DFT results

tetragonal Sb3Ga2N5 (I-4m2) by GGA-PBEsol => cell volume per atom 15 Å³ per atom
cubic V2U (Fd-3m) by r2SCAN+SOC => density of states within about 0.2 eV of the Fermi energy 1.778 states/eV per atom
Li5PSe (P4/mmm) by GGA-PBEsol => harmonic average of the effective mass of holes over crystal directions 0.449 mₑ, VRH shear modulus G 35.23 GPa, E_VRH 81.91 GPa, elastic constant C11 101.0 GPa, elastic constant C12 -3.55 GPa
monoclinic NbTaLa2N4O2 (Pm), using the Y2TaNbN4O2 cell parameters by r²SCAN (remark: doubtful) => average electron effective mass 0.88 mₑ
SrCaMgAl7 (P-4m2) by r²SCAN => cell volume per atom 22 Å³ per atom
orthorhombic NbHf3O8 (Cmmm), under uniaxial strain of -1% in the [001] direction by r2SCAN+D3(BJ)-ATM (remark: doubtful: a missing or small moment may come from starting with too little spin, or none) => calculated band-gap energy 0.0 eV
HfPtMn (I4mm) by LDA => density of states within about 0.4 eV of the Fermi energy 0.749 states/eV per atom, largest atomic spin magnetic moment 2.973 μB
tetragonal Zn2Pt3V (P4/mmm) by PBEsol+DMFT => max. long-lived d moment (PM state) 0.494 μB, highest instantaneous on-site magnetic moment of the d electrons 1.986 μB, QP mass enhancement 1.287